Calculated properties

When a nanosheet of MoSe2 is calculated with MACE-MPA-0+D3(BJ) (machine-learned potential), the formation energy is -0.61 eV per atom.